Computed values

formula  symmetry  case  functional  remark  result
zincblende carborundum  -  nitrogen in an interstitial position (Nᵢ), 3C polytype, charge 0, spin 1/2, about C2v symmetry, nucleus: C with 4 Si at 1.90 to 1.92 Å, 3.08 Å from the atom with the most spin, mean of 2 alike  DD-PBE0 on HSE06 geometries  -  A_iso(¹³C) 5.42 MHz; b(¹³C) (where A∥ = a + 2b) 1.04 MHz; net spin within the atom's Voronoi cell 0.009 electrons
C  Fd-3m  Cl on C's site, charge +1, spin 1, about C2v symmetry, nucleus: C with 4 C at 1.53 to 1.56 Å, 2.55 Å from the atom with the most spin, mean of 2 alike  r2SCAN on HSE06 geometries  in a test radical the isotropic part was over 25% off the all-electron value  A_iso(¹³C) 8.42 MHz; b(¹³C) (where A∥ = a + 2b) -0.47 MHz